crystal  space group  case  theory  remark  result
ZnIn5Ga4  C2/m  (100) surface, 8.4 Å film  SG4  doubtful  density of states within about 0.2 eV of the Fermi level 0.499 states/eV per atom
Cs2BaCd2O4  C2/m  (010) surface, 5.9 Å film  HSE06  -  ionization energy 4.30 eV
Hg2Cd3ZnS4Se2  P1  -  HSE06  -  energy of mixing from Cd3Hg3S4Se2 and Zn3Cd3S4Se2 in the P1 structure -4.468 meV/atom
FeGeOSe  Pca21  -  BEEF-vdW  not the ground state  volume 19.4 Å³/atom
TiFeP  P-62m  (10-10) surface, 15.3 Å film  PBEsol  -  work function 3.77 eV
Fe3Ni  R-3m  (0001) surface, 6.5 Å film  r²SCAN  -  mean distance to the nearest neighbour 2.362 Å; distance between the film's outermost nuclei 5.554 Å; shortest distance between two atoms 2.317 Å
rock-salt tin telluride  Fm-3m  substitutional Zr impurity at the Sn site, 1 in every 16 substituted  r²SCAN  doubtful: the run may have ended in a false, metastable or unconverged electronic or spin state  mean distance from the doped site to its 6 nearest neighbours 3.011 Å
Al3Ni2Ru3Ti2  P4mm  neutral Ti vacancy (next to 1 Al, 8 Ru and 5 Ti), 40 atoms per supercell, pure elements as reference  PBEsol  -  formation energy 4.28 eV
CrIr3  Pm-3m  -  r2SCAN+rVV10  -  density of states within about 0.4 eV of the Fermi level 0.696 states/eV per atom; spin polarisation near the Fermi level 33.06 %; largest spin moment on one atom 2.416 μB
Ga3B2NP4 (11-20) surface  R3m  5.2 Å slab  HISS+SOC  -  electron affinity 5.11 eV
Sc4N2O3  C2/m  -  MACE-MPA-0+D3(BJ) (machine-learned potential)  -  formation energy -2.84 eV/atom
CoIr3 (100) surface  Imm2  4.0 Å slab  HSE06  -  net magnetic moment 1.00 μB/atom
Cd2Mg2KAs3  R-3m  -  HSE06  -  volume 25.9 Å³/atom
Ce2SeF4  R-3m  -  PBEsol  -  largest spin moment on one atom 0.909 μB
Co3Ru3Ta2  Pmm2  substitutional Fe impurity at the Co site (site 1 of 2), 1 in every 12 substituted  r²SCAN  doubtful: the cells may be in different spin or electronic states, so their differences needn't come from the stated change  lattice constant a 3.757 Å; lattice constant b 5.431 Å; lattice constant c 5.335 Å; mean distance from the doped site to its 12 nearest neighbours 2.674 Å; change in volume per atom 3.107 %
GeSi3  Pm  -  MS2  -  theoretical widest gap near the Fermi level 0.616 eV; theoretical gap between filled and empty levels 0.616 eV
Bi5S8  F-43m  neutral S vacancy (4-fold site), supercell size: 26 atoms  LDA  -  density of states within about 0.4 eV of the Fermi level 0.025 states/eV per atom
Cu5Pd  Cmmm  -  r2SCAN+SOC  doubtful: it includes the strain energy of another functional's geometry  formation energy -0.07 eV/atom
VLiN2  I-42d  substitutional Sn impurity at the vanadium site, 1 in every 10 substituted  r2SCAN+D3(BJ)  -  net spin moment of the cell 1 μB; largest spin moment on one atom 0.074 μB
AgPd5Sc4 (110) surface  P4/mmm  9.3 Å slab  PBEsol  doubtful  density of states within about 0.2 eV of the Fermi level 0.538 states/eV per atom
Tl2FrCl3  I4/mmm  -  PET-MAD-S 1.6 (machine-learned potential)  -  formation energy -1.51 eV/atom
AgAu5  P4/mmm  neutral Ag vacancy, supercell size: 24 atoms  r²SCAN  -  mean outward shift of the defect site's first shell of neighbours -0.032 Å; largest shift of a host atom 0.049 Å
Ga2PSb (110) surface  I-42d  4.1 Å slab  r2SCAN+D3(BJ)  -  electron affinity 3.66 eV
Sn7Ge2Si5  Imm2  Ga substituting for Sn (site 6 of 7), 1 in 14  r²SCAN  -  density of states within about 0.4 eV of the Fermi level 0.122 states/eV per atom